DFT results

Ca3AgHf3F20 [P63/m] by r²SCAN → energy of formation -3.84 eV/atom
RuCuAl2 [P4/mmm] by r²SCAN → absorption of a small sphere in water (400 to 700 nm) 24 μm²/μm³, absorption of a small sphere in water (700 to 1350 nm) 6.9 μm²/μm³
Sc2PtAu [P4/mmm] by r²SCAN → mean Bader charge (Sc) 1.67 e, mean Bader charge (Pt) -1.81 e, mean Bader charge (Au) -1.54 e
Mn2FePd5 [I4/mmm] by r²SCAN → states at the Fermi level 0.56 per eV per atom